Crystal & Symmetry & System & Functional & Result \\
\hline
ScIn5N6 & P3m1 & neutral In vacancy (site 5 of 5), 36-atom cell, from the pure elements & r²SCAN & formation energy 6.57 eV \\
titanium molybdenum silicide (Ti$_3$MoSi$_4$) & Cmc2$_1$, #36 & - & r²SCAN & N(E) within ~0.4 eV of E$_F$ 0.554 states/eV per atom \\
Ta-Pt compound Ta$_8$Pt & I4/mmm, #139 & (100) face, 4.8 Å thick & r²SCAN & surface energy 3.27 J m-2 \\
AlNi$_5$SSe & Cmcm, #63 & - & HSE & N(E) within ~0.4 eV of E$_F$ 0.299 states/eV per atom \\
cesium manganese bismuth chloride (CsMnBiCl$_6$) & P312, #149 & - & HSE & lattice parameter along the a axis 6.928 Å; c-axis length 7.740 Å; density 3.146 g/cm3; mean nearest-neighbor separation 2.687 Å; shortest nearest-neighbor distance 2.562 Å \\
Cd$_2$La$_4$O$_4$P$_3$SbZn$_2$ & Fmm2, #42 & - & r²SCAN & calculated bandgap 1.06 eV \\
Ga₂SSeTe (010) surface & Cm, #8 & d_slab = 3.9 Å & r²SCAN & calculated bandgap 2.44 eV \\
P & Amm2 & C substituting for P (site 4 of 4), 1 in 24 & r2SCAN+D3(BJ) & lattice parameter along the a axis 3.230 Å; unit cell dimension b 9.564 Å; c-axis length 7.767 Å; average distance from the dopant site to its 3 nearest neighbors 1.787 Å; change in average atomic volume -5.510 % \\